Crystal & System & Method & Remark & Lower bound of log10 of the TiN(100)-to-SiO$_{2}$ uptake-rate ratio at 400 °C & Lower bound of log10 of the TiN(100)-to-SiO$_{2}$ uptake-rate ratio at 550 °C & Upper limit of lg(R_TiN(100)/R_SiO$_{2}$) at T = 400 °C & Upper limit of lg(R_TiN(100)/R_SiO$_{2}$) at T = 550 °C \\
\hline
bare TiN(100) versus amorphous SiO$_{2}$ with 4.1 OH per nm² & initial uptake of MoOF4 after the inhibitor acetylacetone (enol) (100 Pa; a full layer wherever it stays), P$_{prec}$ = 10 Pa & transition-state theory on r2SCAN+rVV10 (no better than guessing on published processes) & this method missed its lab check on sticking probabilities; first steps on ideal surfaces, not a film's selectivity; one patch of a glass that a learned potential made; the limits are for a further step that takes 1 s or no time; the slab has a lower form; this approach missed its lab check on selectivity; uptake on TiN(100) may be too low & -6.8 & -8.1 & 0.5 & -2.2 \\